Computed values

Crystal & Space group & Theory & Formation energy per atom [eV/atom] & measured \\
\hline
GaAuS$_{2}$ & Ibam, no. 72 & HSEsol & -0.54 & - \\
TlPd$_{5}$Te & P4/mmm, no. 123 & r2SCAN+rVV10 & -0.20 & - \\
AuSr$_{3}$Si$_{5}$ & P$\bar{6}$2m, no. 189 & r²SCAN & -0.58 & - \\
SrLa2C6 & P21/c & r²SCAN & -0.32 & - \\
Sn$_{4}$TiS$_{6}$ & Cc, no. 9 & r2SCAN+rVV10 & -0.66 & - \\
InMg$_{4}$LiSi & P4/mmm, no. 123 & r²SCAN & -0.17 & - \\
PtSbAs & Pca2$_{1}$, no. 29 & r2SCANh & -0.59 & - \\
herzenbergite (tin monosulfide) & - & r2SCAN+rVV10 & -0.52 & formation enthalpy = -100 kJ/mol (298 K) \\
TcMn$_3$B$_4$ & #36 & r²SCAN & -0.46 & - \\
Bi$_{2}$Mg$_{2}$La & P$\bar{3}$m1, no. 164 & r2SCAN+rVV10 & -0.64 & - \\
PdBa$_{4}$Sb$_{2}$ & I$\bar{4}$2d, no. 122 & r2SCAN+rVV10 & -1.06 & - \\
MgAg$_{2}$Te$_{2}$ & R$\bar{3}$m, no. 166 & HSE06+D3 & -0.47 & - \\
La$_{2}$TlI$_{2}$ & R$\bar{3}$m, no. 166 & r²SCAN & -1.21 & - \\
Ti$_{4}$Ca$_{5}$O$_{13}$ & Cmc2$_{1}$, no. 36 & r²SCAN & -3.44 & - \\
GeS (germanium monosulfide) & Cmcm, no. 63 & rev-vdW-DF2 & -0.30 & GeS (orthorhombic, Pnma): formation enthalpy = -69 kJ/mol, or -0.358 eV/atom \\
Pt$_{3}$YB & P4mm, no. 99 & r²SCAN & -1.01 & - \\
NbTa$_{2}$Ti$_{4}$Al$_{3}$O$_{20}$ & Cm, no. 8 & r²SCAN & -3.20 & - \\
NaAl3 & R-3m & r²SCAN & 0.04 & - \\
MoS$_{2}$ (molybdenum disulfide) & P6$_{3}$/mmc, no. 194 & LDA & -1.02 & formation enthalpy = -64.96 kcal/mol \\
YNbCo2Sb2 & P-4m2 & r²SCAN & -0.56 & - \\
Ta$_{2}$Ti$_{6}$O & I4/mmm, no. 139 & r²SCAN & -0.61 & - \\
BaAs$_{2}$O$_{6}$ & C2, no. 5 & r2SCAN+rVV10 & -1.86 & - \\
Hf$_{6}$MgY$_{2}$O$_{16}$ & R$\bar{3}$, no. 148 & r²SCAN & -3.72 & - \\
Ti$_{4}$La$_{2}$PbO$_{12}$ & I4/mmm, no. 139 & HSE06 & -3.10 & - \\